Calculated properties

Within DFT-LDA, antifluorite Li2Te is found to have a calculated lowest direct band-gap energy E_dir of 3.103 eV.
N8 Si3 Zr3 in R3, No. 146 was studied in SevenNet-l3i5+D3(BJ) (machine-learned potential), where its arithmetic mean of the Voigt and Reuss shear moduli equals 74.54 GPa, its modulus of elasticity (Hill average) equals 193.0 GPa, its stiffness matrix element C11 equals 263.3 GPa, its stiffness matrix element C12 equals 104.3 GPa, its stiffness matrix element C13 equals 84.39 GPa and its stiffness matrix element C33 equals 339.5 GPa.
Within DFT-LDA, a neutral Zn vacancy (site 3 of 3) in CdZn5 in P-6m2 (24-atom cell, Cd-rich) (remark: doubtful: it includes the strain energy of another functional's geometry) is found to have a formation energy E_f of 1.03 eV.
Within DFT-LDA, a neutral Se-on-Sb antisite (site 1 of 2) in a sheet of GeSb2SeTe3 (28-atom cell) (remark: doubtful) is found to have a workfunction of 5.13 eV.
B6 N1 P5 in P31m, No. 157 was studied in GGA-PBE, where its mh* (harmonic average over directions) equals 0.393 m_e, its arithmetic mean of the Voigt and Reuss shear moduli equals 175.3 GPa, its modulus of elasticity (Hill average) equals 397.8 GPa, its highest zone-center phonon frequency of the computed cell equals 850.1 cm^-1, its ΔH_mix relative to BN (P63mc) and BP (P63mc) equals 171.2 meV atom⁻¹ and its VRH Poisson's ratio equals 0.135.
Zn at the Ga position (Zn_Ga) in ordered In0.75Ga0.25P in P-43m, No. 215 (1 out of 4) was studied in GGA-PBEsol (remark: doubtful), where its substitution energy E_sub equals 0.78 eV.
As1 Nb1 P1 Ta1(010) surface in Pc, No. 7 (film 14.5 angstroms in thickness) was studied in GGA-PBE, where its workfunction equals 4.01 eV.
Within GGA-PBEsol, a sheet of ordered Sn0.5Ge0.5Se2 is found to have a VBM depth below vacuum of 5.73 eV.